Calculated properties

With PET-MAD-S 1.6 (machine-learned potential), we obtain for tetragonal KCsNO8I (I-4m2) (+2.4% uniaxial strain parallel to [110]) a volume of 19 Å³ per atom.
With WC, we obtain for VC (P-6m2) (remark: doubtful: it includes the strain energy of another functional's geometry) an energy relative to the rocksalt structure of 371.8 meV/atom.
With PBE+D3(BJ), we obtain for hexagonal NbLiNCl (P-6m2) (ε_biax = +1.6% in the (0001) plane) a density of states within about 0.2 eV of the Fermi level of 0.556 states/eV per atom, an energy relative to the unstrained cell of 6.981 meV/atom and a mean in-plane stress, positive in tension of 5.337 GPa.
With DFT-PBE, we obtain for orthorhombic Co9NbTaTi (Amm2) (+1% uniaxial strain parallel to [100]) a longest distance from Co to its first shell of neighbours of 2.584 Å and a mean transverse strain of -0.384 %.
With DFT-r2SCAN, we obtain for tetragonal CoRuSi2 (P4/mmm) (external pressure of 3 GPa) a density of states within about 0.2 eV of the Fermi level of 0.418 states/eV per atom.
With DFT-PBEsol, we obtain for rhombohedral ZrHf2GeS8 (R3m) a volume of 18 Å³ per atom.
Calculations on an atomically thin sheet of ordered W0.5Mo0.5S2 with DFT-PBEsol yield an ionization potential of 5.9 eV.
With MEAM (force field), we obtain for L12 FeNi3 (Pm-3m) (ε_biax = -1.5% in the (001) plane) an energy relative to the unstrained cell of 4.868 meV/atom and a mean in-plane stress, positive in tension of -4.724 GPa.
Calculations on tetragonal SnRuBa2O6 (P4/mmm) with DFT-r2SCAN yield a density of states within about 0.2 eV of the Fermi level of 0.196 states/eV per atom, a spin polarisation near the Fermi level of -67.26 % and a largest spin moment on one atom of 1.643 μB.
Calculations on LaB2 (I4/mmm) with DFT-PBE yield a volume of 19 Å³ per atom.
Calculations on cubic barium metatitanate (Pm-3m) (ε_biax = -1.2% in the (001) plane) with PW91 yield a theoretical band gap of 1.7 eV. Experimentally, unstrained BaTiO3 (Pm-3m) has a band gap of 3.41 eV (thermal gap from high-temperature equilibrium conductivity (above 600 C), conductivity minimum vs PO2).
Calculations on Bi2Te3 (R-3m) (-2.25% biaxial strain in the (0001) plane) with PBE+D3(BJ) (remark: doubtful) yield a mean electron mass of 0.09 electron masses. As measured, unstrained Bi2Te3 (tetradymite, R-3m) has an electron mass of 0.58 m_e (density-of-states).
Calculations on orthorhombic TlCsP2S6 (Imm2) with DFT-HSE06 yield a theoretical smallest direct gap of 2.726 eV.
Calculations on Ta (Im-3m) (at 12 GPa) with DFT-PBEsol yield a density of states within about 0.2 eV of the Fermi level of 1.235 states/eV per atom, a mean Fermi velocity of 6.539 10⁵ m/s and a melting point of 3769 K. In experiments on Ta (Im-3m) at ambient pressure, the melting point is 3269 K (commercially pure).
With LDA+SOC, we obtain for monoclinic Sn8Pd5Au3 (Pm) (at the lattice parameters of Au3Cu5Sn8) a theoretical band gap of 0.0 eV.
Calculations on K2NiF4-type dibarium stannate (ε_biax = +1.5% in the (001) plane) with rigid-ion Morse (force field) (remark: without LO-TO splitting) yield a top optical phonon of 632 cm⁻¹.
Calculations on rhombohedral ZrSi3O8 (R3m) (external pressure of 1.5 GPa) with WC yield a volume of 20 Å³ per atom.
Calculations on rock-salt GeSe (Fm-3m) with DFT-r2SCAN yield a lattice constant a of 5.617 Å, a density of 5.683 g/cm³, a mean distance to the nearest neighbour of 2.808 Å, a shortest distance from Se to its first shell of neighbours of 2.808 Å and a longest distance from Se to its first shell of neighbours of 2.808 Å. Experiment gives it a = 5.73 Å (high-temperature cubic B1). Experiment gives GeSe (orthorhombic, Pnma) a density of 5.56 g/cm³.
Calculations on monoclinic MoNbTi2S8 (C2/m) (ε_biax = +0.5% in the (100) plane) with CHGNet 0.3.0 (machine-learned potential) yield an energy relative to the unstrained cell of 0.211 meV/atom and a mean in-plane stress, positive in tension of 0.346 GPa.
Calculations on orthorhombic NbRuO4 (Cmmm) (ε_biax = +2.4% in the (100) plane) with DFT-PBEsol yield a longest distance from Ru to its first shell of neighbours of 2.076 Å and a strain normal to the (100) plane of -1.307 %.
Calculations on tetragonal Zn2MnLa (P4/mmm) (ε_biax = -1.5% in the (001) plane) with DFT-r2SCAN yield a density of states within about 0.2 eV of the Fermi level of 0.653 states/eV per atom, a mean Fermi velocity of 4.545 10⁵ m/s, a spin polarisation near the Fermi level of -1.44 % and a largest spin moment on one atom of 3.756 μB.
With WC, we obtain for orthorhombic GeSi2O6 (C222) (remark: doubtful: it includes the strain energy of another functional's geometry) an energy of formation of -2.3 eV per atom.
With PET-OMat-S (machine-learned potential), we obtain for orthorhombic ordered Sn0.5Si0.5O2 (Cmmm) (+0.5% uniaxial strain parallel to [001]) an energy relative to the unstrained cell of 0.272 meV/atom and a uniaxial stress, positive in tension of 1.677 GPa.
Calculations on trigonal MoNb2TiN4 (P3m1) with DFT-r2SCAN yield a volume of 10 Å³ per atom.